LuHfN (P-6m2) by rMS-RPBEl → volume per atom 17 A^3/atom
LaHfPd2Ga2 (P-3m1) by r²SCAN+rVV10 → volume per atom 20 A^3/atom